MnI2 (manganese(II) iodide) [P63mc]
functional: r2SCAN+U
maximum altermagnetic splitting ΔE_max: 0.19 eV
energy of the lowest non-altermagnetic order relative to the lowest altermagnetic order: 0.3 meV per magnetic atom

Tl2Cu3Pd2PtO8 [C2/c]
functional: r2SCAN+rVV10
maximum altermagnetic splitting ΔE_max: 0.33 eV
average altermagnetic spin splitting: 0.079 eV
energy of the lowest non-altermagnetic order relative to the lowest altermagnetic order: 2.7 meV per magnetic atom

lithium palladium fluoride (LiPd2F6) [P42nm]
functional: r2SCAN
maximum altermagnetic splitting ΔE_max: 0.24 eV
average altermagnetic spin splitting: 0.033 eV
energy of the lowest non-altermagnetic order relative to the lowest altermagnetic order: 2.4 meV per magnetic atom

nickel manganese fluoride (Ni2MnF6) [P42/mnm]
functional: r2SCAN+U+rVV10
maximum altermagnetic splitting ΔE_max: 0.15 eV
average altermagnetic spin splitting: 0.056 eV
energy of the lowest non-altermagnetic order relative to the lowest altermagnetic order: 7.3 meV per magnetic atom

cerium molybdenum oxide (CeMoO3) [R3c]
functional: r2SCAN+U
maximum altermagnetic splitting ΔE_max: 0.11 eV
energy of the lowest non-altermagnetic order relative to the lowest altermagnetic order: 3.2 meV per magnetic atom

Rb2RuTaO6 [Imma]
functional: r2SCAN+rVV10
maximum altermagnetic splitting ΔE_max: 0.31 eV
average altermagnetic spin splitting: 0.052 eV
energy of the lowest non-altermagnetic order relative to the lowest altermagnetic order: 1.7 meV per magnetic atom

Cr2GeO5 [C2/c]
functional: r2SCAN+U
maximum altermagnetic splitting ΔE_max: 0.26 eV
average altermagnetic spin splitting: 0.056 eV
energy of the lowest non-altermagnetic order relative to the lowest altermagnetic order: 1.9 meV per magnetic atom

magnesium manganese telluride (MgMnTe2) [Imm2]
functional: r2SCAN+rVV10
maximum altermagnetic splitting ΔE_max: 0.70 eV
average altermagnetic spin splitting: 0.127 eV
energy of the lowest non-altermagnetic order relative to the lowest altermagnetic order: 7.6 meV per magnetic atom

potassium molybdenum fluoride (KMoF4) [P21]
functional: r2SCAN
maximum altermagnetic splitting ΔE_max: 0.05 eV
energy of the lowest non-altermagnetic order relative to the lowest altermagnetic order: 0.0 meV per magnetic atom

lithium iron osmium oxide (Li2Fe3OsO8) [Cc]
functional: r2SCAN+U
maximum altermagnetic splitting ΔE_max: 0.24 eV
average altermagnetic spin splitting: 0.068 eV
energy of the lowest non-altermagnetic order relative to the lowest altermagnetic order: 4.2 meV per magnetic atom

Fe2O(AsO4) [C2/c]
functional: r2SCAN+U
maximum altermagnetic splitting ΔE_max: 0.37 eV
average altermagnetic spin splitting: 0.090 eV

NaMoOF2 [Imma]
functional: r2SCAN
maximum altermagnetic splitting ΔE_max: 0.05 eV
average altermagnetic spin splitting: 0.008 eV
energy of the lowest non-altermagnetic order relative to the lowest altermagnetic order: 14.3 meV per magnetic atom